Simulation summary

Crystal & Space group & Case & Method & E$_{vac}$ − E$_{VBM}$ [eV] \\
\hline
MoO$_6$Y$_3$(21$\bar{3}$4) surface & R$\bar{3}$ & - & r2SCAN+U & 3.24 \\
Bi$_3$O$_2$S$_3$(001) surface & I4/mmm & - & r2SCAN+rVV10 & 4.74 \\
CaF$_8$Sc$_2$(103) surface & I$\bar{4}$2m & - & DFT-r2SCAN & 9.28 \\
SiClF3 & P21 & (10-1) surface & r2SCAN+rVV10 & 9.02 \\